Computed values

According to r²SCAN, GeMg$_{2}$S$_{4}$Zn in P4mm has a density of states within about 0.2 eV of the Fermi energy of 0.034 states/eV per atom.
At the GGA-PBE level, Ca2BiTaO6 in I4/m (on the lattice of Sr2BiTaO6) shows an avg. NN distance r$_{NN}$ of 2.159 angstrom and a mean Ca-site bond distance (CN = 8) of 2.776 angstrom.
At the GGA-PBEsol level, C$_{5}$Si$_{4}$Sn in P3m1 shows a unit cell dimension a of 3.179 angstrom, a lattice constant c of 13.07 angstrom, a ρ$_{calc}$ of 4.227 g/cm³, an avg. NN distance r$_{NN}$ of 1.904 angstrom, a minimum first-shell coordination distance d$_{min}$ of Sn of 2.051 angstrom and a largest Sn–ligand distance in the first coordination shell of 2.187 angstrom.
According to MACE-MPA-0 (machine-learned potential), Cu$_{5}$Ni in P$\bar{6}$m2 has a formation energy from the elements of 0.01 eV atom⁻¹.
According to GGA-PBEsol, AgCd in Pm-3m has a density of states within about 0.2 eV of the Fermi energy of 0.250 states/eV per atom, a mean magnitude of the group velocity on the Fermi surface of 15.33 10⁵ m/s, a Hill-averaged shear modulus G$_{H}$ of 26.07 GPa, a VRH Young's modulus of 71.69 GPa, a C$_{11}$ of 102.5 GPa and a C$_{12}$ of 91.92 GPa.
According to Stillinger-Weber (force field), Cd$_{2}$SSe in P3m1 (-1.5% biaxial strain in the (0001) plane) has an atomic volume of 25.7 A^3/atom.
At the GFN1-xTB (tight binding) level, Ge2Si in P3m1 (-2% uniaxial strain along [11-20]) shows an atomic volume of 23.3 A^3/atom.
According to PBE+U, Mn$_{3}$Na$_{2}$O$_{8}$Ta in P6$_{3}$mc has a calculated lowest unoccupied minus highest occupied band energy on the Brillouin-zone sampling grid (can exceed the band gap, 0 if smaller than 0.1 eV) of 0.00 eV.